Simulation summary

When a Zn atom (bonded to 4 O; 3.33 Å from the defect) at an O vacancy holding one H (charge -1; as H on metal; the missing O was bonded to 1 Ga and 2 Zn; nearest metals Ga at 1.7 Å, Zn at 1.9 Å, Zn at 2.1 Å, Ga at 3.2 Å and Ga at 3.6 Å) in InGaZnO₄ in the amorphous phase is calculated with HSE06 on r2SCAN geometries (remark: such values missed their lab check; a learned potential made the glass; it may ionize in a larger cell; metals trap two of the electrons, and in HSE06 such forms are almost never as stable as charge +1), the nuclear quadrupole coupling constant C_Q of ⁶⁷Zn is 31.4 MHz.